Simulation summary

## initially clean TiN(100) with 11.2 O atoms added per nm², recoil ejection of Ti from the surface, one trajectory following a 23.52 eV push of Ti directly away from the surface along its normal, 1 Ti-N and 4 Ti-O bonds holding it, 0.42 Å beneath the uppermost atom, 0.71 nm² cell at 0 K
r²SCAN molecular dynamics results
magnetisation integrated within the Ti's atomic spheres at t = 53.42 fs: 2.22 Bohr magnetons
magnetisation integrated within the Ti's atomic spheres at t = 66.7 fs: 2.22 Bohr magnetons
magnetisation integrated within the Ti's atomic spheres at t = 81.44 fs: 2.29 Bohr magnetons
magnetisation integrated within the Ti's atomic spheres at t = 94.71 fs: 2.34 Bohr magnetons
magnetisation integrated within the Ti's atomic spheres at t = 111.42 fs: 2.37 Bohr magnetons